Mo (Im-3m)
functional: DFT (PBEsol)
density of states within about 0.2 eV of the Fermi energy: 0.612 states/eV per atom
average Fermi velocity: 8.070 10⁵ m/s

tetragonal MoGe$_2$(001) slab, film 4.1 angstroms in thickness
functional: DFT (PBE)
density of states within about 0.2 eV of the Fermi energy: 1.329 states/eV per atom